DFT results

SevenNet-0+D3(BJ) (machine-learned potential) run on GeO₈Sr₆ [No. 225] finished: shear modulus (Hill average) = 53.25 GPa, Young's modulus (Hill average) = 134.0 GPa, elastic constant C11 = 176.4 GPa, elastic constant C12 = 50.56 GPa, elastic constant C44 = 47.61 GPa, highest zone-centre vibration of the computed cell = 468.8 cm⁻¹